Computed values

compound & space group & case & functional & ΔE_sub [eV] \\
\hline
Pd2NiZn & P4/mmm, #123 & Cd-for-Zn substitution (Cd_Zn), substituted fraction x = 1/8 & MACE-MPA-0 (machine-learned potential) & 0.74 \\
Na2CaSnBr6 & R3, #146 & Hg-for-Na substitution (Hg_Na) (site 2 of 2), substituted fraction x = 1/6 & PBEsol & 3.34 \\
HfPt2NiSi4 & Pm, #6 & Ge-for-Si substitution (Ge_Si) (next to 2 Ni), substituted fraction x = 1/16 & r2SCAN & 0.42 \\
Ta2NbN3 & P-6, #174 & W-for-Nb substitution (W_Nb), substituted fraction x = 1/6 & PET-OMat-S (machine-learned potential) & 1.86 \\